At the PBEsol level, ZrTiNb2N4 in R3m (+2% biaxial strain in the (0001) plane) shows a density of states within about 0.2 eV of the Fermi level of 0.404 states/eV per atom and a mean in-plane stress, positive in tension of 9.072 GPa. At the revTPSS level, CuAl2 in I4/mmm, No. 139 (external pressure of 9 GPa) shows a density of states within about 0.2 eV of the Fermi level of 0.362 states/eV per atom. According to r²SCAN, Co3Pd2Ge2Si3 in Cmmm (at 8 GPa) has a density of states within about 0.2 eV of the Fermi level of 0.607 states/eV per atom. At the PBEsol level, TaTi2HfSi4 in Pmmm, No. 47 (external pressure of 16 GPa) shows a density of states within about 0.2 eV of the Fermi level of 0.476 states/eV per atom. According to PBEsol, InAl in Cmmm has a density of states within about 0.2 eV of the Fermi level of 0.465 states/eV per atom and a mean Fermi velocity of 14.47 10⁵ m/s. According to PBEsol, SnSi3 in P3m1 (on the lattice of GeSi3) has a density of states within about 0.2 eV of the Fermi level of 0.128 states/eV per atom. According to vdW-DF2, CrBiS2Br2 in Pmm2, No. 25 (+3.6% [010] uniaxial strain) has a density of states within about 0.2 eV of the Fermi level of 0.251 states/eV per atom, a spin polarisation near the Fermi level of 97.18 % and a largest spin moment on one atom of 3.224 μB. According to r²SCAN, Cu in Fm-3m has a density of states within about 0.2 eV of the Fermi level of 0.284 states/eV per atom, a mean Fermi velocity of 11.51 10⁵ m/s, a shear modulus (Hill average) of 57.16 GPa, a Young's modulus (Hill average) of 153.4 GPa, an elastic constant C11 of 198.9 GPa and an elastic constant C12 of 142.7 GPa. When Cu (Fm-3m) is measured, the shear modulus is 45 GPa (291 K), the Young's modulus is 123 GPa (fcc), the C11 is 168 GPa (fcc, single crystal) and the C12 is 121.4 GPa (cubic, single crystal, 298 K). At the SCAN level, ordered Zr0.5Ti0.5PdSi2 in Pm, No. 6 ((100)-plane biaxial strain: +2%) shows a density of states within about 0.2 eV of the Fermi level of 0.272 states/eV per atom. According to SCAN, InAgSTe in R3m, No. 160 has a density of states within about 0.2 eV of the Fermi level of 0.316 states/eV per atom and a mean Fermi velocity of 5.468 10⁵ m/s. At the r²SCAN level, CdPd2Lu2 in P4/mbm, No. 127 (remark: doubtful) shows a density of states within about 0.2 eV of the Fermi level of 0.719 states/eV per atom. According to PBE, TaTiBa2O6 in P4/mmm, No. 123 ((001)-plane biaxial strain: +1%) has a density of states within about 0.2 eV of the Fermi level of 0.244 states/eV per atom, an energy relative to the unstrained cell of 2.566 meV/atom and a mean in-plane stress, positive in tension of 3.307 GPa. According to PBE, InAg in C2/m, No. 12 has a density of states within about 0.2 eV of the Fermi level of 0.382 states/eV per atom, a mean Fermi velocity of 10.84 10⁵ m/s, a Drude plasma energy (mean over directions) of 8.880 eV and a resistivity times mean free path, ρλ (mean over directions) of 8.456 10⁻¹⁶ Ω m². At the PBE+SOC level, BiCd2 in P6_3/mmc, No. 194 (external pressure of 3 GPa) (remark: doubtful) shows a density of states within about 0.2 eV of the Fermi level of 0.496 states/eV per atom. At the PBEsol level, AlCuAg in P3m1, No. 156 shows a density of states within about 0.2 eV of the Fermi level of 0.304 states/eV per atom and a mean Fermi velocity of 9.243 10⁵ m/s. At the PBEsol level, Pt3Cu in Pmmm shows a density of states within about 0.2 eV of the Fermi level of 1.345 states/eV per atom and a mean Fermi velocity of 2.719 10⁵ m/s. At the PBE level, CuAgTi2 in P4mm, No. 99 (sheared by +1.12% between the [001] and [100] axes) shows a density of states within about 0.2 eV of the Fermi level of 0.611 states/eV per atom, a mean Fermi velocity of 3.596 10⁵ m/s, an energy relative to the unstrained cell of 0.514 meV/atom and a shear stress of 0.921 GPa. According to r2SCAN+rVV10, Ga2Se2Te in R-3m, No. 166 (at the lattice parameters of Sb2Se2Te) has a density of states within about 0.2 eV of the Fermi level of 0.406 states/eV per atom. At the PBE+D3 level, AgCu2La2 in P4/mbm, No. 127 (remark: doubtful) shows a density of states within about 0.2 eV of the Fermi level of 0.615 states/eV per atom. According to LDA, an atomically thin sheet of VHfS4 (uniaxial ΔL/L0 = +0.8% along the in-plane direction orthogonal to a shortest lattice vector) has a density of states within about 0.2 eV of the Fermi level of 0.542 states/eV per atom, a spin polarisation near the Fermi level of 58.04 % and a largest spin moment on one atom of 0.799 μB. At the AM05 level, α-MoB2 (sheared by +2.25% between the [0001] and [11-20] axes) shows a density of states within about 0.2 eV of the Fermi level of 0.477 states/eV per atom, a mean Fermi velocity of 6.574 10⁵ m/s, an energy relative to the unstrained cell of 2.308 meV/atom and a shear stress of 3.857 GPa. According to r2SCAN+rVV10, GaB3P4 in Imm2 (at 3 GPa) has a density of states within about 0.2 eV of the Fermi level of 0.039 states/eV per atom. According to PBE, In2Ag in R3m, No. 160 (-0.75% [11-20] uniaxial strain) has a density of states within about 0.2 eV of the Fermi level of 0.426 states/eV per atom and a uniaxial stress, positive in tension of -0.043 GPa. According to revPBE, TaAlS4 in Cmmm, No. 65 (-1% [100] uniaxial strain) has a density of states within about 0.2 eV of the Fermi level of 0.155 states/eV per atom.